At the r²SCAN molecular dynamics level, the recoil ejection of Hf from the surface of (100) face of HfN with no adsorbed species (10.5 eV primary knock-on atom Hf, 0.14 Å deeper than the outermost atom, 5 Hf–N bonds to the slab, directed along the normal toward vacuum, 0.82 nm² cell, 0 K, one simulation) shows a rise of the Hf (at 16.08 fs) of 0.53 Å, a rise of the Hf (at 32.89 fs) of 1.06 Å, a rise of the Hf (at 49.74 fs) of 1.51 Å, a rise of the Hf (at 72.19 fs) of 2.00 Å, a rise of the Hf (at 103.07 fs) of 2.53 Å and a rise of the Hf (at 136.75 fs) of 3.02 Å.